Computed values

Formula, Symmetry, Case, Theory, V/N [Å^3/atom]
Ru3MoTa2Si3, Amm2, -, PET-OMAD-S (machine-learned potential), 14.2
CuSrSb, P63/mmc, +1% [0001] uniaxial strain, PET-MAD-S 1.6 (machine-learned potential), 26.2
Mo3W4, C2/m, -, PET-OMat-S (machine-learned potential), 16.0
ordered Hg0.5Zn0.5S, P3m1, at a pressure of 8 GPa, SevenNet-l3i5+D3(BJ) (machine-learned potential), 20.5